* bare Ru(0001) slab, reaction C2H5S* + H2 → EtSH + H* at a full inhibitor layer of ethanethiol (bound by EtSH → C2H5S* + ½ H2; 6.3 per nm²), lateral cell area 1.57 nm², under 10 Pa of gas: transition-state theory on r²SCAN+rVV10 (remark: this method missed its lab check on layers' densities and losses) Arrhenius activation energy for product desorption into the gas phase at 250 °C 0.64 eV, log10(A_des / s⁻¹) for the gaseous product at 250 °C 18.6, log10 of the desorption rate constant of the gaseous product in s⁻¹ at 250 °C 12.4
* freestanding Hf0.5Zr0.5O2 membrane with (112) faces and 7 cation layers, derived from the tetragonal P42/nmc polymorph, hkl relative to a 3.6 Å × 3.6 Å × 5.2 Å cell, alternating Hf and Zr cation planes, unpassivated: PBEsol on r²SCAN+rVV10 geometries (remark: not checked against measurements) polymorph energy of the bulk from which the slab was cut, measured from the monoclinic (P21/c) bulk 106.6 meV per cation
* monoclinic ZrO2 (P21/c, monoclinic), hydrogen interstitial, spin-polarized, total moment 0 μB at charge state +1 and 1 μB at charge state 0: DD-r²SCAN (remark: one charge is never the lowest (negative U); the host also self-traps holes; such values missed their lab check) FWHM at 0 K of the luminescence from hole capture by a centre of charge 0 0.56 eV
* melt-quenched amorphous InGaZnO4 (quench rate 3 K/ps), Ga atom (neighbours O at 1.79, 1.84 and 1.86 Å; nearest metal Ga at 3.03 Å; 2.0 Å from the defect) at an O vacancy (charge +1; the missing O was bonded to 1 In and 2 Ga; nearest metals Ga at 1.8 Å, Ga at 2.0 Å, In at 2.5 Å, In at 3.2 Å and Ga at 3.7 Å): r²SCAN (remark: a learned potential made the glass; this form is never the stable one in HSE06) s-projected atomic spin population (PAW sphere) 0.029 electrons, p-orbital spin population in the atom's PAW sphere 0.056 electrons, on-site d spin population (PAW sphere) 0.010 electrons
* α-cristobalite SiO2(101) surface with 4.9 single silanol groups per nm², band of the antisymmetric C-H stretch of CH2 bonded to C and N (mixed with the symmetric C-H stretch of CH3 bonded to C; the higher in wavenumber of 2 such; one mode per cell) at the reacting site after the step O-H* + Hf(NEtMe)4 → O-Hf(NEtMe)3* + HNEtMe, cell area 1.6 nm²: r²SCAN+rVV10 (remark: the product may have lower forms) mean bond length ⟨r⟩ of the stretching bonds 1.098 Å, Cartesian spring constant between the bonded atoms along the internuclear axis 28.2 eV/Å², weight of the assigned motion in the band 49 %
* neutral Mg atom interacting with a neutral Sr atom in vacuum, Φ = V/V_C, with V_C the bare-nucleus Coulomb repulsion, lowest electronic state found: scalar-relativistic r²SCAN (remark: not checked against measurements) screening function χ at an internuclear separation of 0.5 Å 0.0729, screening function χ at an internuclear separation of 0.6 Å 0.0502, screening function χ at an internuclear separation of 0.7 Å 0.0347, screening function χ at an internuclear separation of 0.8 Å 0.0251, screening function χ at an internuclear separation of 0.9 Å 0.0190, screening function χ at an internuclear separation of 1 Å 0.0149
* CH3C(C)OH* → CH2C(C)OH* + H* on Cu(111): optB88-vdW//rev-vdW-DF2 (remark: the same calculation in rev-vdW-DF2 missed its lab check) activation energy (E_a) relative to the adsorbed reactant state 1.75 eV
* the aqueous equilibrium [Cu(H2O)4]⁺ + C3H10N2 ⇌ [Cu(C3H10N2)(H2O)]⁺ + 3 H2O, ligand, in any protonation state: 1,3-diaminopropane: LC-ωPBE-D3(BJ)/SMD//B3LYP-D4 with no outer waters (remark: the same calculation in ωB97M-V/SMD missed its lab check; the method's mean absolute error on like measurements is 8.8 log units) log₁₀ K_bind (25 °C) 15.3
* amorphous HfO2 with 6.7 OH/nm², trichloro(propyl)silane adsorbed, 1.19 nm² supercell: rev-vdW-DF2//r²SCAN+rVV10 (remark: not checked against measurements; includes a rearrangement of the surface; one patch of a glass that a learned potential made) adsorption energy for molecular (undissociated) adsorption, negative if favourable -0.71 eV
* alpha-Si3N4 (P31c, trigonal), silver interstitial, growth conditions chosen to minimise the dopant's formation energy, Ag chemical potential 0 eV referenced to the element: r²SCAN with HSE06 band edges (remark: a lower state may be missing; an unsure finite-size correction; not checked against measurements) defect formation energy ΔH_D,q (q = -4, E_F = E_V) 26.72 eV, defect formation energy ΔH_D,q (q = -5, E_F = E_V) 32.97 eV
* gas-phase dissociative ionization e⁻ + RuCpMe(CO)2 → RuCpMe(CO)⁺ + CO + 2 e⁻: B2GP-PLYP-D3(BJ)//ωB97X-D3(BJ) (remark: not checked against measurements) thermochemical threshold at 0 K 9.62 eV
* zinc-blende GaAs, silicon-for-gallium substitution, charge state +1, free-carrier scattering neglected, defect concentration 1 × 10²⁰ cm⁻³: HSE06 (partly with r²SCAN force constants) + T-matrix and Boltzmann transport (remark: the same calculation in r2SCAN missed its lab check on dopants that give free carriers; the defect's scattering is probably a little low) phonon thermal conductivity at 300 K with mean free paths limited to 20 nm by boundary scattering 6.51 W/m-K, phonon thermal conductivity at 300 K with mean free paths limited to 100 nm by boundary scattering 14.0 W/m-K, phonon thermal conductivity at 300 K with mean free paths limited to 1000 nm by boundary scattering 26.4 W/m-K
* diamond cubic Si, substitutional germanium next to a monovacancy, charge +1, spin 1/2, about Cs symmetry, nucleus: Si with 4 Si at 2.36 Å, 5.92 Å from the atom with the most spin: r²SCAN on HSE06 geometries (remark: sensitive to the k-mesh) N↑ − N↓ in the atom's Voronoi cell 0.017 electrons
* single Mo adatom at a close-packed step on the W(110) surface: RPBE (remark: the same calculation in r2SCAN+rVV10 missed its lab check on barriers) terrace migration energy for hopping, upper terrace 0.812 eV, migration barrier along the step bottom, by hopping 0.737 eV, interlayer hopping barrier E_a, upper step edge → lower terrace 1.835 eV, additional step-edge barrier for hopping down, taken as descent saddle energy minus terrace saddle energy 1.459 eV, descent saddle-point energy for the exchange mechanism, relative to the upper-edge adsorption site 1.309 eV, ESB for descent by exchange (descent transition state relative to terrace transition state) 0.932 eV
* Cr-doped tetragonal (P42/nmc) Hf0.5Zr0.5O2 with Cr on 18.8% of cation sites and compensating vacancies on 4.69% of O sites, no applied stress, one SQS realization with cell contents Hf13Zr13Cr6O61: r²SCAN+rVV10 (remark: the tetragonal cell is distorted, and is tetragonal only on average) density 7.573 g cm⁻³, effective frequency of the polar phonons 275 cm^-1
* electron-impact ion-pair formation from gas-phase Co(CO)(NO)(N2) producing Co(NO)(N2)⁻ and CO⁺: ωB97M-V//ωB97X-D3(BJ) (remark: not checked against measurements; spin-contaminated) thermochemical threshold at 0 K 14.36 eV
* the reaction AlH(CH3)Br* → Al(CH3)Br* + H* on Al-terminated γ-TiAl(110): rev-vdW-DF2 (remark: this method missed its lab check) activation energy (E_a) relative to the adsorbed reactant state 0.02 eV, transition-state energy referenced to the vapour-phase reactant -1.80 eV
* surface reaction NH2(ads) + O(ads) → NH(ads) + OH(ads) on Co(0001): rev-vdW-DF2 r(N···H) of the scissile bond in the transition structure 1.35 Å, H-O bond length in the transition state (forming bond) 1.22 Å, magnitude of the TS imaginary frequency with the slab atoms held fixed 1485 cm^-1, q_Bader(ads) at the TS -1.33 e, zero-point energy correction to the forward activation energy -0.16 eV
* Ti (P63/mmc), N migration by the interstitial mechanism: r²SCAN+rVV10 on rescaled r²SCAN geometries (remark: the same calculation in r2SCAN missed its lab check on diffusivities) 3D migration energy barrier E_m without zero-point correction 2.53 eV, ZPE-corrected 3D migration barrier (ZPE from r2SCAN) 2.49 eV
* an isolated pair of neutral Tc and La atoms, lowest electronic state found, head-on collision, by centre-of-mass energy: scalar-relativistic ωB97M-V (remark: not checked against measurements) internuclear separation at closest approach for E = 1000 eV 0.713 Å, internuclear separation at closest approach for E = 3000 eV 0.516 Å
* In-Ga-Zn oxide (amorphous, 2:1:2 metal atomic ratio), Zn atom (bonded to 4 O at 1.92 to 2.07 Å), defect-free quenched configuration #1: r²SCAN (remark: such values missed their lab check; a learned potential made the glass) ⁶⁷Zn C_Q -22.7 MHz, asymmetry parameter η of the electric field gradient tensor 0.36
* gas-phase dissociative electron attachment e⁻ + EtCOOH → CH3CH2CO2⁻ + H, parent molecule: propionic acid: B2GP-PLYP-D3(BJ)//ωB97X-D3(BJ) (remark: not checked against measurements) thermochemical threshold at 0 K 1.34 eV
* loss of one O atom from adsorbed CH3C(CH)O to the surface, forming CH3CCH* and O*, on Si-terminated CoSi2(111): optB88-vdW//rev-vdW-DF2 (remark: not checked against measurements) energy of reaction with all species adsorbed separately 0.09 eV
* 4H-SiC (P63mc, hexagonal), lithium-for-silicon substitution, 4H polytype, quasicubic silicon site, -3 charge state, defect density 1 × 10²⁰ cm⁻³, without phonon-electron scattering: HSE06 (partly with r²SCAN force constants) + T-matrix and Boltzmann transport (remark: the same calculation in r2SCAN missed its lab check on dopants that give free carriers; the defect's scattering is probably a little low) phonon thermal conductivity normal to the c-axis at 300 K 311 W/m-K, lattice thermal conductivity along the c axis at 300 K 265 W/m-K
* COOH adsorbed on Mo(110) with an F precoverage of 10.7 nm⁻², surface cell area 1.12 nm²: rev-vdW-DF2 (remark: this method missed its lab check on clean surfaces; the layer rearranges into a higher form than its reference, and a lower one may exist; the layer has a lower arrangement that the search missed) formation energy relative to H2O(g), CH4(g) and H2(g) 0.54 eV, change in adsorption energy relative to the clean surface (positive = weaker binding) -0.02 eV
* amorphous Al2O3 with 7.2 OH/nm², pentanenitrile adsorbed, lateral cell area 1.11 nm², under 10 Pa of gas: transition-state theory on r²SCAN+rVV10 (remark: not checked against measurements; one patch of a glass that a learned potential made; the slab has a lower form) common logarithm of the fraction of sites occupied by the intact molecule at equilibrium at 250 °C, disregarding reactions -3.1
* nitrided SiO2 on Si(110), Si atom (bonded to 1 O at 1.62 Å, 1 N at 1.75 Å and 2 Si at 2.30 to 2.38 Å; 1.8 Å from the defect's centre; 0.8 Å into the Si from the interface) at an N dangling bond (backed by two Si) (charge 0; spin moment 1 μB; 0.2 Å into the Si from the interface) in a stack: HSE06 ΔSCF (remark: atoms' shifts narrowly missed their lab check; one small model of the interface; the mean of any spin-split line; the defect has rebonded away from its first site; the frozen core made Si's shifts 12% too large in test molecules) ΔBE (Si 2p, same atom, with defect minus without) 0.77 eV
* the reaction CH3N(CH)CHCHNCH3* → CH3NCHCH* + CH3NCH* on Co/Si-terminated CoSi(100): rev-vdW-DF2 (remark: not checked against measurements) energy of reaction with all species adsorbed separately -0.27 eV
* cleavage by aqueous HF of the Ti–N bond in a Ti(OH)3-NHTi(OH)3 cluster modeling the oxidized surface of titanium nitride, 3 additional explicit H₂O, etchant at 1 mol L⁻¹, path starting with binding of the new group at the metal center: LC-ωPBE-D3(BJ)/SMD//B3LYP-D4 (remark: this method missed its lab check; the change with temperature is unreliable; the metal has fewer neighbors than in many solids, so may react far more easily than its film; the metal may hold too few waters; ωB97M-V's barriers on metals are below measured ones; forms with a further bridge, which can be much lower, were left out) log10 of the reaction rate per bond in 1/s from the Eyring equation at 80 °C with 1 M etchant 9.4
* rutile TiO2 with 2 Al for Ti and 1 O vacancy in 16 formula units, lowest arrangement found, (110) film strained 50% of the way to the lattice of RuO2, space group Cm, the ideal rutile cell's axes a ≤ b: LDA (remark: not checked against measurements; the rutile cell can't hold a distortion that may lower it; for one orientation of the dopants) lattice parameter a 4.488 Å, unit cell parameter b 4.488 Å, lattice parameter c 2.995 Å, unit-cell volume per formula unit (V/Z) 30.15 Å³, maximum angular distortion of the unit cell from 90° 1.2 degrees
* Ir-Al compound IrAl (Pm-3m, cubic), freestanding NW (wire axis ∥ [110], D = 0.8 nm), 16 atoms/cell, cell formula Al8Ir8: RPBE on rescaled r²SCAN geometries (remark: not checked against measurements) E − E_bulk per atom at 0 K 1.014 eV per atom, (E − E_bulk)/A at 0 K (A the nominal surface area) 2.37 J/m²
* RuCl3(NH2)⁺ → RuCl2(NH2)⁺ + Cl (gas phase): ωB97M-V//ωB97X-D3(BJ) (remark: not checked against measurements) dissociation energy D_0 2.22 eV